## TiSi₂ (Cmcm, #63), P at an interstitial site, another low-energy site, P kicks out an Si and takes its site, P next to 3 Si and 4 Ti, host Si displaced off lattice sites, 0.38 Å from the nearest ideal Si site
DFT (r2SCAN) results
shortest P-Si distance: 2.23 Å
shortest P-Ti distance: 2.42 Å

## P substituting for Co at the Σ9 (221)[1-10] symmetric tilt grain boundary in fluorite CoSi2, 2.36 solute atoms per nm²
DFT (r2SCAN) results
remark: the solute's site lies off the boundary plane
shortest P-Si distance: 2.27 Å
Bader charge of the P solute: -1.70 e
expansion normal to the boundary, relative to the clean one: 0.14 Å